At the GGA-PBEsol level, Sc6TeS4 (C2/m) shows a DOS near E_F (about ±0.4 eV) of 0.572 states/eV per atom, an isotropic shear modulus μ (Hill approximation) of 48.33 GPa, an aggregate Young's modulus Y (VRH) of 122.9 GPa, a highest Gamma-point phonon wavenumber of the calculated cell of 350.1 cm^-1, a Poisson's ratio (Voigt–Reuss–Hill average) of 0.272 and a polycrystalline longitudinal elastic wave velocity v_l of 6.120 km s⁻¹.

According to HISS, rhombohedral AgCu2Ni (R3m) (remark: doubtful) has a magnetization M of 0.24 μ_B/atom.